DFT results

Within a mean-field microkinetic model on RPBE//rev-vdW-DF2 (worse than guessing on published processes), thermal ALD growth of RuSi by alternating exposure of Ru/Si-terminated CsCl-type RuSi(110) to Ru(CO)5 and then Si2H6 (doses: 10 Pa for 2 s then 100 Pa for 10 s, with 5 s purges) (remark: this model missed its lab check; growth from the precursor alone may be false; the model has no sink for the precursor's carbon, so any that stays limits growth; unlimited, CVD-like growth from an endless supply of gas, off the film's composition) is found to have a net Ru growth per cycle (200 °C) of 170 atoms/nm², a net Si growth per cycle (200 °C) of 260 atoms/nm², a net Ru growth per cycle (300 °C) of 1300 atoms/nm², a net Si growth per cycle (300 °C) of 1900 atoms/nm², a net Ru growth per cycle (400 °C) of 560 atoms/nm² and a net Si growth per cycle (400 °C) of 830 atoms/nm².
three-reactant thermal ALD of ruthenium on the Ru(0001) facet, with a Ru3(CO)12 dose, then an O2 dose, then a NH3 dose (doses: 10 Pa for 2 s then 100 Pa for 10 s then 100 Pa for 10 s, with 5 s purges) was studied in a mean-field microkinetic model on rev-vdW-DF2 (worse than guessing on published processes) (remark: this model missed its lab check; the model has no sink for the precursor's carbon, so any that stays limits growth; unlimited, CVD-like growth from an endless supply of gas, with solid C favoured), where its net Ru growth per cycle (300 °C) equals 160000 atoms/nm² and its net Ru growth per cycle (400 °C) equals 140000 atoms/nm².